First-principles data

According to HSE06 hybrid DFT, interstitial H next to interstitial O in cubic Y2O3 [Ia-3] (charge 0, spin 1/2, about C1 symmetry, nucleus: Y with 7 O at 2.25 to 2.47 Å, 2.47 Å from the atom with the most spin) (remark: this charge is never the stable one; the isotropic part lacks core polarization) has an A_iso(⁸⁹Y) of -1.14 MHz and an axial component b of the ⁸⁹Y hyperfine tensor (where A∥ = a + 2b) of -1.50 MHz.